We ran r2SCAN+rVV10 on TbZn(100) on LiCl(100) (remark: this method failed a lab check: work of separation) and found that its W_sep is 0.932 J/m².

When the GdSi/GaP(110) metal-semiconductor junction is calculated with r2SCAN with HSE06 band edges (remark: this method failed a lab check: a barrier's change between two contacts on one III–V crystal; this method failed a lab check: a barrier's change between two nitrides or other such compounds on Si or Ge; 4f levels left out), the n-type SBH is 1.56 eV and the p-type SBH is 0.674 eV.

When Sb on BeTe(001) is calculated with r2SCAN with HSE06 band edges (remark: this method failed a lab check: a barrier's change between two contacts on one III–V crystal; this method failed a lab check: a barrier's change between two nitrides or other such compounds on Si or Ge), the n-type SBH is 1.96 eV and the p-type SBH is 0.452 eV.

When ZrB12(100) on Cu(100), coincidence cell 3 is calculated with r2SCAN+rVV10, the W_sep is 3.60 J/m², the closest atomic contact across the interface is 2.12 angstrom and the contact potential across the interface is 0.143 eV.

We ran HSE on AsBeK (Pnma) and found that its theoretical minimum direct energy gap is 2.29 eV and its theoretical band gap with SOC is 2.28 eV.

We ran dielectric-dependent PBE0 on amorphous Y0.8Al0.2O0.91N0.39 on 4H-SiC (remark: a learned potential made the glass) and found that its theoretical energy gap of the insulator is 3.95 eV.

When MoSeS on WTe2 is calculated with HSE06 with r2SCAN's spin-orbit shift, the theoretical band gap of WTe2 is 1.14 eV and the theoretical band gap of MoSeS is 1.94 eV.

We ran r2SCAN+rVV10 on hexagonal Co(0001) on Ni(111) and found that its W_sep is 5.05 J/m², its closest atomic contact across the interface is 2.46 angstrom and its contact potential across the interface is 0.140 eV.

We ran r2SCAN+rVV10 with HSE06 band edges on a HgCdTe2(001) [zincblende (100)]/TeO2(101) stack and found that its valence band discontinuity ΔE_v (positive if higher in HgCdTe2) is 1.96 eV and its conduction band discontinuity ΔE_c (positive if higher in HgCdTe2) is -1.73 eV.

We ran r2SCAN+rVV10 on R-3m Bi(01-12) on C2/c Ta2O5(100) and found that its closest atomic contact across the interface is 2.98 angstrom and its dipole-induced potential shift at the interface is -0.459 eV.

When a Pt(111)/BaTiF6(11-20) stack is calculated with r2SCAN+rVV10 with HSE06 band edges (remark: this method failed a lab check: a barrier's change between two metals on one substrate), the n-type SBH is 1.41 eV and the p-type SBH is 5.23 eV.

We ran GGA-PBEsol on Y2BiInTa2O12 (P2/c) and found that its magnetic moment per atom is 0.00 μB/atom.